When Zn_Al-Zn_Al in corundum (Al2O3) (lowest-energy structure taken separately for each charge) is calculated with DD-r2SCAN (remark: not checked against measurements), the defect relaxation volume for q = 0 is 11.1 Å^3.
We ran LAK on r2SCAN geometries on an O atom (bonded to 2 In and 3 Zn; 3.58 Å from the defect) at interstitial H (charge +1; as a hydroxyl; nearest metals Zn at 2.5 Å, Zn at 2.5 Å, Zn at 2.7 Å, Zn at 2.7 Å and In at 2.8 Å) in amorphous In-Zn oxide (In:Zn = 1:2) (remark: such values missed their lab check; a learned potential made the glass) and found that its C_Q(¹⁷O) is 2.88 MHz.
We ran r2SCAN+rVV10//rev-vdW-DF2 on RhCp(CO)2 adsorbed on Rh(211) precovered with 7.9 NH per nm² (1.78 nm² cell) (remark: the same calculation in rev-vdW-DF2 missed its lab check on clean surfaces; an adsorbate's ring lies on the surface, and has nearly left its metal; a bond is so stretched that an adsorbate may be little more than its pieces; it may split as it lands; the slab's lower magnetic state isn't used) and found that its change in adsorption energy relative to the clean surface (positive = weaker binding) is 1.63 eV.
When the dissociation step *Co(CO)2(NO) → *Co(CO)2 + *NO on the (110) facet of CoSi2 terminated by both Co and Si is calculated with r2SCAN+rVV10//rev-vdW-DF2 (remark: this method puts whole depositions too far uphill), the surface reaction energy ΔE, each adsorbate in its own cell is -0.02 eV.
We ran r2SCAN on an O atom (bonded to 2 In and 2 Zn; 3.80 Å from the defect) at interstitial H (charge +1; as a hydroxyl; nearest metals In at 2.5 Å, Zn at 2.5 Å, Zn at 2.6 Å, Zn at 2.8 Å and Zn at 2.8 Å) in a-InZnO (In:Zn = 1:5) (remark: such values missed their lab check; a learned potential made the glass; includes a lasting rearrangement of the glass) and found that its C_Q(¹⁷O) is 2.70 MHz and its EFG asymmetry parameter η is 0.30.
When the reaction O-Si(NCO)3* + NH3 → O-Si(NCO)2(NH2)* + HNCO (co-reactant's ligand exchange; following O-H* + Si(NCO)4 → O-Si(NCO)3* + HNCO; the grafted Si is bonded to one O of the surface) on α-cristobalite SiO2(101) with 4.9 single silanols per nm² (1.63 nm² cell) is calculated with r2SCAN+rVV10 (remark: this method missed its lab check on barriers; other bonds change too; the reference surface relaxed to a lower form), the intrinsic activation energy (adsorbed state to transition state) is 1.02 eV, the TS energy relative to isolated reactants is 0.27 eV, the activation barrier for the reverse reaction, starting from the adsorbed products is 0.58 eV and the overall ΔE‡ including the desorption step (greatest rise from any state to any that follows it) is 1.12 eV.
When dissociation of adsorbed SiH3Cl into SiH2Cl* and H* on the Co/Si-terminated (100) surface of CoSi at a Cp precoverage of 1.9 nm⁻² (cell cross-section 1.56 nm^2) is calculated with optB88-vdW//rev-vdW-DF2 (remark: the same calculation in rev-vdW-DF2 missed its lab check on clean surfaces' barriers; the clean surface's value is doubtful; the clean surface's cell may differ in width), the change in transition-state energy from the clean surface, with both energies relative to the gas is -0.03 eV.
When an O atom (bonded to 1 In and 2 Ga; 2.71 Å from the defect) at an O vacancy with one H 2.3 Å away (charge -1; as H on metal; the missing O was bonded to 2 In and 2 Ga; the metals nearest to the vacant site are In at 1.8 Å, Ga at 2.2 Å, In at 2.4 Å, Ga at 2.4 Å and In at 2.8 Å) in amorphous In-Ga-Zn oxide (In:Ga:Zn = 3:2:1) is calculated with HSE06 on r2SCAN geometries (remark: such values missed their lab check; a learned potential made the glass; metals trap two of the electrons, and in HSE06 such forms are almost never as stable as charge +1), the C_Q(¹⁷O) is 5.51 MHz.
When Au_Ge in Ge4SeS3 (P-1, no. 2) (at the 2i position of the ordered alloy, a site surrounded by 2 S and 1 Se atoms at 2.48 Å on average) is calculated with HSE06 (remark: spin-orbit coupling matters here, and is left out; less sure for a partly filled d or f shell), the (3−/1−) transition level above the valence band is 1.25 eV and the (3−/1−) transition level below the conduction band is 0.39 eV.
We ran r2SCAN+rVV10//rev-vdW-DF2 on N2H4 on Ru(0001) with 3.1 Me-amd nm⁻² preadsorbed (1.59 nm² cell, Me-amd: N,N'-dimethylacetamidinate) (remark: the same calculation in rev-vdW-DF2 missed its lab check on clean surfaces; the clean surface's cell may differ in width) and found that its change in adsorption energy relative to the clean surface (positive = weaker binding) is 1.04 eV.
We ran DD-r2SCAN on Ga_Mg-V_Mg in periclase (MgO) (lowest-energy structure taken separately for each charge) (remark: not checked against measurements) and found that its relaxation volume in charge state +1 with the Fermi level at the valence band maximum is 1.1 Å^3 and its relaxation volume of the defect with charge +1, electron chemical potential at the CBM is 11.5 Å^3.
When RuCl2(CO)3 adsorbed on Cl-precovered (3.7 nm⁻²) Al-terminated RuAl(100) (cell cross-section 1.07 nm^2) is calculated with rev-vdW-DF2 (remark: this method missed its lab check on clean surfaces; an adsorbed state may be short-lived; it may split as it lands; the search may have missed a lower arrangement of the layer), the change in adsorption energy relative to the clean surface (positive = weaker binding) is 0.35 eV.